Computed values

crystal	system	theory	result
initially bare monoclinic HfO2(-111), then modified (O replaced by 2 Br: 3.1 per nm²)	recoil ejection of HfBr2 from the surface, kick along the outward normal to the group HfBr2 as a whole with ligands that it shared with its neighbours, which has 4 Hf-O and 3 Br-Hf bonds to the surface and whose Hf lies 2.50 Å below the highest atom, 1.31 nm² cell at 0 K, one trajectory after a recoil of 30.62 eV, the departing fragment being the kicked atoms with any ligands that hung on them, less any that have broken away	r2SCAN molecular dynamics	rise of the departing fragment at a time of 13.89 fs 0.57 Å; rise of the departing fragment at a time of 25.18 fs 1.01 Å; rise of the departing fragment at a time of 39.43 fs 1.52 Å; rise of the departing fragment at a time of 54.51 fs 2.02 Å; rise of the departing fragment at a time of 70.46 fs 2.50 Å; rise of the departing fragment at a time of 90.18 fs 3.03 Å
Cl-modified Al(111) (10.9 Cl nm⁻² added to the bare surface)	recoil ejection of AlCl2 from the surface, kick along the outward normal to the group AlCl2 as a whole, which has 2 Al-Cl bonds to the surface and whose Al lies 1.96 Å below the highest atom, 0.83 nm² cell at 0 K, one trajectory after a recoil of 3.154 eV, the departing fragment being the kicked atoms with any ligands that hung on them, less any that have broken away	r2SCAN molecular dynamics	rise of the departing fragment at a time of 22.43 fs 0.54 Å; rise of the departing fragment at a time of 47.59 fs 1.02 Å; rise of the departing fragment at a time of 89.82 fs 1.52 Å; rise of the departing fragment at a time of 179.43 fs 2.01 Å; rise of the departing fragment at a time of 315.78 fs 2.51 Å; rise of the departing fragment at a time of 494.98 fs 3.01 Å
initially adsorbate-free W(110) slab with H added at an areal density of 1.2 nm⁻²	recoil ejection of WH from the surface, whole WH group kicked away from the surface along its normal, ligands shared with neighbours included, 10 W-W and 2 H-W surface bonds, W 1.10 Å below the topmost atom, 0.85 nm² slab cell at 0 K, single trajectory, 10.74 eV recoil, fragment = kicked atoms and clinging ligands, less whatever has broken away	r2SCAN molecular dynamics	rise of the departing fragment at a time of 177.79 fs 3.51 Å; rise of the departing fragment at a time of 239.74 fs 4.00 Å; rise of the departing fragment at a time of 317.54 fs 4.50 Å